Computed values

Within transition-state theory on ωB97M-V//r2SCAN+rVV10, the reaction FC6H4NH2* → FC6H4NH2 at a full inhibitor layer of FC6H4NH2 (bound by FC6H4NH2 + OH* → C6H5NF* + H2O; 3.6 per nm²) on a-Al2O3 with an OH site density of 7.2 sites/nm² (1.11 nm² of surface per supercell) (remark: r2SCAN+rVV10 missed its lab check on layers' densities and losses; no saddle was found; one patch of a glass that a learned potential made; the loss may only thin the layer; the slab has a lower form; with estimated vibrations) is found to have a log10 of the net rate per site in s⁻¹, ignoring competing reactions (150 °C) of 1.1, a log10 of the net rate per site in s⁻¹, ignoring competing reactions (250 °C) of 4.5, a log10 of the net rate per site in s⁻¹, ignoring competing reactions (350 °C) of 6.8 and a log10 of the net rate per site in s⁻¹, ignoring competing reactions (450 °C) of 8.4.